First-principles data

* bare Al(111), reaction MoCl4* → MoCl3* + Cl* (further dissociation; following MoCl5 → MoCl4* + Cl*; the grafted Mo is bonded to four Al of the surface), 1.10 nm² cell: r²SCAN+rVV10 (remark: other bonds change too) zero-point correction to the reaction energy 0.01 eV
* H interstitial at the SiO2/Si0.75Ge0.25(001) interface (Si0.75Ge0.25 strained to Si), depth of 2.0 Å in amorphous SiO2 from interface 2, 1 O neighbor(s) in charge state +1, 1 H neighbor(s) in charge state -1: DFT-HSE06 (remark: one site in one model; shallow levels aren't counted; the defect moves or rebonds away from this site; its depth differs with its charge) stable charge with the Fermi level at the VBM of Si0.75Ge0.25 1 e, stable charge with the Fermi level at the CBM of Si0.75Ge0.25 -1 e